First-principles data

According to HSE06, ordered RuSi0.5Ge0.5 [P21] has a volume per atom of 13.5 Å³/atom.
According to LDA, Au substituting for Al in AlSb [F-43m] (1 in 27) (remark: doubtful: it includes the strain energy of another functional's geometry) has an energy of substitution of 1.74 eV.
According to r2SCAN, Ti2Ba2PN3 [Imma] has a volume per atom of 18.2 Å³/atom.
At the r2SCAN level, silicon at the aluminum position (site 1 of 2) in Al2Ga5InAs8 [R3m] (1 of 6 replaced) shows a cell length a of 4.055 Å, a cell length c of 79.12 Å, an average of the 4 shortest interatomic distances from the doping site of 2.413 Å and a ΔV/V (per-atom volumes) of 0.119 %.
At the PBEsol level, the (11-20) surface plane of SnIn6 [R-3] (film 14.0 angstroms in thickness) (remark: doubtful) shows a density of states within about 0.2 eV of the Fermi energy of 0.391 states/eV per atom.
According to PBEsol, zinc at the molybdenum position in rocksaline MoMgN2 (1 of 8 replaced) (remark: doubtful) has a total spin moment ms of the cell of 0.336 Bohr magnetons and a maximum spin magnetic moment on a single atom of 0.035 Bohr magnetons.
At the PBEsol level, a neutral hafnium-on-antimony antisite in CuHf5Sb3 [P63/mcm] (36-atom supercell) shows a density of states within about 0.4 eV of the Fermi energy of 0.616 states/eV per atom.
At the PET-OMat-S (machine-learned potential) level, PtRhW [Imm2] (remark: without LO-TO splitting) shows a highest optical phonon frequency at Γ of 204 cm^-1.
According to r2SCAN+rVV10, yttrium at the bismuth position in GeBi2Te4 [R-3m] (Y doping level: 25%) (remark: doubtful) has a cell length c of 41.87 Å.
At the SOGGA level, gallium at the indium position in In2Au2Ni3 [R-3m] (Ga doping level: 25%) (remark: doubtful: this method may have relaxed the cell to another structure than the given one) shows a density of states within about 0.4 eV of the Fermi energy of 0.564 states/eV per atom.
According to HSE06, a neutral vacancy on the silicon sublattice in Ba2SiSe4 [Ama2] (28-atom supercell) has a calculated maximum gap around the Fermi energy of 2.288 eV and a calculated HOMO-LUMO gap of 2.288 eV.
At the PBEsol level, Pb substituting for Ge in Ti2Ge [I4/mmm] (1 in 10) shows a density of states within about 0.4 eV of the Fermi energy of 0.929 states/eV per atom.
At the PET-OMat-S (machine-learned potential) level, Co4Ni5Pt [Amm2] shows an E_form of -0.03 eV/atom.
At the PBEsol level, antimony at the molybdenum position in MoTiN [P4/nmm] (1 of 8 replaced) shows a density of states within about 0.4 eV of the Fermi energy of 0.597 states/eV per atom.
According to HISS, a neutral Mg-on-Cd antisite in MgCdS2 [Pmc21] (32-atom cell) has a calculated maximum gap around the Fermi energy of 3.853 eV and a calculated HOMO-LUMO gap of 3.853 eV.
According to PBEsol+D3, the (11-20) surface of BaTlSb [P63mc] (9.7 Å film) (remark: doubtful: it includes the strain energy of another functional's geometry) has a surface energy σ of 0.58 J/m².